[r²SCAN] a-InGaZnO₄ obtained at a quenching rate of 3 K ps⁻¹, 24 In atoms, defect-free, quenched sample 4 (remark: such values missed their lab check, which had only other elements; a learned potential made the glass): mean abs(C_Q) of In-115 over all sites = 214 MHz, mean absolute ¹¹⁵In C_Q of the 4 InO5 sites = 249 MHz, mean absolute ¹¹⁵In C_Q of the 20 InO6 sites = 207 MHz